Calculated properties

When the palladium tungsten phosphide PdWP2 [P63/mmc, #194] is calculated with PET-OMat-S (machine-learned potential), the lowest Γ-point phonon frequency excluding acoustic modes (imaginary reported as negative) is 65.39 cm^-1.